Q: What does DD-PBE0 on HSE06 geometries give for the Hf-Hf pair (Hf<sub>Al</sub>–Hf<sub>Al</sub>) in 2H-aluminium nitride (charge +1, spin 1/2, about Cs symmetry, nucleus: N with 3 Al at 1.88 to 1.89 Å and 1 Hf at 2.08 Å, 2.08 Å from the atom with the most spin, mean of 2 alike)?
A: The ¹⁴N isotropic hyperfine coupling constant is 7.67 MHz, the ¹⁴N anisotropic hyperfine constant b (A∥ = a + 2b) is 1.47 MHz, the ¹⁴N NQCC is -0.94 MHz and the spin-up minus spin-down electron count in the atom's Voronoi cell is 0.030 electrons.

Task: estimate the harmonic transition-state theory on r²SCAN+rVV10//rev-vdW-DF2 result for the CHCCH* fragmentation step giving CHC* + CH* on an Rh(100) slab (remark: the same calculation in rev-vdW-DF2 missed its lab check on barriers).
Answer: log10 of the forward rate constant in s⁻¹ at 200 °C 4.3, log10 of the forward rate constant in s⁻¹ at 300 °C 5.8, log10 of the forward rate constant in s⁻¹ at 400 °C 6.9 and log10 of the backward rate constant in site⁻¹ s⁻¹ at 300 °C and unit coverages -2.5

Q: What does PBEsol on r²SCAN geometries give for Pd diffusing by the vacancy mechanism in molybdenum hemicarbide [Pbcn] (on Mo's site, paired with a vacancy of Mo, axes a < c < b, rich limits set by the pure elements or spontaneous vacancies, ignoring other compounds) (remark: the same calculation in r2SCAN missed its lab check; diffusion in real samples may be far faster)?
A: The diffusion activation energy at the equilibrium vacancy concentration under Mo-rich conditions is 5.45 eV and the diffusion activation energy at the equilibrium vacancy concentration under C-rich conditions is 5.14 eV.

Q: What does r²SCAN+rVV10 on rescaled r²SCAN geometries give for an I interstitial in trinickel aluminide [Pm-3m] (another low site, I takes a site of Al and pushes that atom out, I next to 12 Ni, one Al atom moved from its own site to a site of Ni, host Ni displaced off the lattice sites, 0.04 Å from the nearest ideal Al site) (remark: not checked against measurements; run without spin, though r2SCAN would give the crystal moments; the lowest interstitial has a host atom off its site, which may take a high barrier to reach; the small cell strains the interstitial, raising its energy)?
A: The relative energy (above r2SCAN's most stable site, which has I next to 12 Ni, one Al atom moved from its own site to a site of Ni, host Ni displaced off the lattice sites; without zero-point energy) is 0.06 eV.

Task: estimate the LAK on r²SCAN geometries result for a Ga atom (bonded to 4 O; 2.94 Å from the defect) at interstitial H (charge -1; as a hydroxyl; nearest metals Ga at 2.5 Å, In at 2.5 Å, In at 2.9 Å, In at 2.9 Å and Ga at 2.9 Å) in amorphous indium gallium oxide with an atomic In:Ga ratio of 2:1 (remark: such values missed their lab check; a learned potential made the glass; metals trap two of the electrons, and in HSE06 such forms are almost never as stable as charge +1; includes a lasting rearrangement of the glass).
Answer: ⁷¹Ga C_Q -14.8 MHz

Q: What does BEEF-vdW on rev-vdW-DF2 geometries give for an ordered monolayer of the thiol C12H23F3S (R-SH → RS* + H*, R = 12,12,12-trifluorododecyl, H* on a surface anion) on bare rutile SnO2(110) (4.66 molecules per nm², 2 per cell) (remark: not checked against measurements; sensitive to the slab's thickness)?
A: The average reaction energy per adsorbate (uncoated surface and gas as reference, negative = favourable) is -1.44 eV.

Q: What does rev-vdW-DF2//r²SCAN+rVV10 give for the reaction I(g) → I(surface) on initially unpassivated ruthenium (0001) surface with iodine adsorbed to an areal density of 7.9 atoms/nm² (0.76 nm² cell) (remark: r2SCAN+rVV10 missed its lab check)?
A: The average ΔE of reaction over the coverage range from zero to the present coverage is -2.78 eV.

Task: estimate the PBEsol result for the F-doped Σ9 (114)[1-10] symmetric tilt grain boundary in fcc Ir (0.8 solute atoms per nm²) (remark: the same calculation in r2SCAN missed its lab check; a lower structure may exist).
Answer: solute segregation energy from its most stable site in bulk Ir to the most favourable segregation site (negative for exothermic segregation) -1.57 eV